Calculated properties

When 4H-ZnS is calculated with rev-vdW-DF2, the computed largest gap near E_F is 1.927 eV and the computed electronic gap between occupied and empty levels is 1.927 eV. When it is measured, the band gap is 3.85 eV (4H).
We ran r²SCAN on a neutral vacancy on the zinc sublattice (V_Zn) (site 5 of 5) in rhombohedral cadmium zinc telluride Cd2Zn5Te7 in R3m (42-atom cell, chemical potentials of the pure elements) and found that its E_f is 2.67 eV.
When a (001) surface slab of magnesium zirconium nitride MgZrN2 (t_film ≈ 11 Å, surface ∥ parent {11-20}_hex, Cd replacing the outermost Mg) is calculated with HSE, the computed energy band gap is 2.26 eV.
We ran r²SCAN on the rhombohedral Ag-Al compound Ag2Al3(10-11) surface in R-3m (7.6 Å thick film) and found that its mean density of states in a window of roughly ±0.2 eV centred on E_F is 0.310 states/eV per atom.
We ran r²SCAN+rVV10 on a neutral vacancy on the tellurium sublattice (V_Te) (site 3 of 4) in trigonal Mo2NbSe2Te4 in P3m1 (supercell of 36 atoms) (remark: doubtful: the cells may differ in a second way, such as a distortion that only some of them made, so their differences needn't come from the stated change) and found that its mean density of states in a window of roughly ±0.4 eV centred on E_F is 0.424 states/eV per atom.
We ran r²SCAN on a (11-20) surface slab of palladium tin selenide PdSnSe2 (~8 Å thick, indexed on the ordered crystal's axes, outermost Sn replaced by Pb) and found that its WF is 4.27 eV.
We ran HSE on the tetragonal Ta-Co compound TaCo3(1 0 0) surface in I4/mmm (5.4 Å thick film) and found that its WF is 4.12 eV.
We ran HSEsol on the neutral hafnium self-interstitial (Hf_i) in trigonal ZrHf3Se3Te5 in P3m1 (supercell of 48 atoms) and found that its mean density of states in a window of roughly ±0.4 eV centred on E_F is 0.227 states/eV per atom.